We ran r2SCAN+rVV10 on an O DB (two Al backbonds) + H near the a-Al2O3/ML-MoS2 interface (z = 1.7 Å into amorphous Al2O3, with z = 0 at interface 1) (remark: one site in one model; a lower structure may be missing; not checked against measurements) and found that its binding energy (positive if bound) relative to interstitial H 6.5 Å into the amorphous Al2O3 (Fermi level at the VBM of monolayer MoS2) is 1.47 eV, its binding energy (positive if bound) relative to interstitial H 6.5 Å into the amorphous Al2O3 (Fermi level at mid-gap of monolayer MoS2) is 1.47 eV and its binding energy (positive if bound) relative to interstitial H 6.5 Å into the amorphous Al2O3 (Fermi level at the CBM of monolayer MoS2) is 1.47 eV.